Computed values

hexagonal C(0001) on a cubic ZrO<sub>2</sub>(111) substrate by r2SCAN+rVV10 with HSE06 band edges (remark: this method failed a lab check: a barrier's change between two metals on one substrate) => n-type Schottky barrier 1.42 eV, p-type Schottky barrier 3.57 eV
Fe(110) contact to WS<sub>2</sub> monolayer by r2SCAN+rVV10 with HSE06 band edges (remark: this method failed a lab check: a barrier's change between two contacts, against spectra) => n-type Schottky barrier 0.779 eV, p-type Schottky barrier 1.29 eV
Al(111) on a trigonal GeO<sub>2</sub>(10-11) substrate by r2SCAN+rVV10 with HSE06 band edges (remark: this method failed a lab check: a barrier's change between two metals on one substrate) => n-type Schottky barrier 0.343 eV, p-type Schottky barrier 5.09 eV
LiPd(10-10) on a MgMoO<sub>4</sub>(110) substrate by r2SCAN+rVV10 with HSE06 band edges (remark: this method failed a lab check: a barrier's change between two metals on one substrate) => n-type Schottky barrier 0.778 eV, p-type Schottky barrier 4.34 eV
WB(001) on a cubic ZrO<sub>2</sub>(111) substrate by r2SCAN+rVV10 with HSE06 band edges (remark: this method failed a lab check: a barrier's change between two metals on one substrate) => n-type Schottky barrier 1.73 eV, p-type Schottky barrier 3.27 eV
Hf<sub>2</sub>Si(101) on a ZnSe(110) substrate by r2SCAN+rVV10 with HSE06 band edges (remark: this method failed a lab check: a barrier's change between two metals on one substrate) => n-type Schottky barrier 1.04 eV, p-type Schottky barrier 1.30 eV
Pt(100) on a ThSe<sub>2</sub>(100) substrate by r2SCAN+rVV10 with HSE06 band edges (remark: this method failed a lab check: a barrier's change between two metals on one substrate) => n-type Schottky barrier 0.473 eV, p-type Schottky barrier 0.578 eV
Pbcn W2C(010) on P-31m CaSb2O6(10-11) by r2SCAN+rVV10 with HSE06 band edges (remark: this method failed a lab check: a barrier's change between two metals on one substrate) => n-type Schottky barrier 0.153 eV, p-type Schottky barrier 4.65 eV